r²SCAN gives the (101) surface of Ta2Os (I4/mmm) a surface energy σ of 3.07 J m-2.

r2SCAN+rVV10 gives hexagonal Li1 Si1 Y1(10-10) (#189) a surface energy σ of 1.52 J m-2.